r2SCAN run on BaSrCa2Zn (P4/mmm, no. 123) finished: formation energy = 0.0 eV per atom
PBEsol run on Cu2TeF6 (P-31m, no. 162) finished: formation energy = -1.5 eV per atom